First-principles data

Compound  Symmetry  System  Functional  Remark  Result
SrCaLaBiO₆  Pc  -  DFT-HSE06  -  average volume per atom 15 Å³ per atom
SrWN₃  P1  -  the Bethe-Salpeter equation for an X-ray absorption spectrum (on r²SCAN's bands)  at one of N's 6 sites  BSE absorption cross-section at the first N K-edge peak 1.77 Mb
Cs₂AgZn₂  R3̄m  -  r²SCAN+rVV10  the magnetic order is undecided  magnetic moment 0.1 Bohr magnetons per atom
ErMn2Si2  I4/mmm  (112) surface  DFT-r2SCAN  -  surface energy σ 1.8 J/m^2
Cu  Fm-3m  -  DFT-r2SCAN  -  magnetic moment 0.0 Bohr magnetons per atom
LiBaB3S6  Cc  -  DFT-HSE06  -  theoretical minimum direct band gap 3.90 eV; theoretical SOC-corrected band gap 3.79 eV
Y2BeO4  Pnma  -  DFT-PBEsol  -  E_form -3.4 eV/atom
(001) CeB₂O₄Cl surface  P1̄  -  r²SCAN+rVV10  -  surface energy σ 0.4 J/m^2